Simulation summary

HfZr3C2Si2 (space group Pm) by DFT-PBEsol (remark: doubtful: the cell and its end members may not have kept one structure) => mixing energy relative to Zr2CSi and Hf2CSi in the Pmc21 structure -0.307 meV atom⁻¹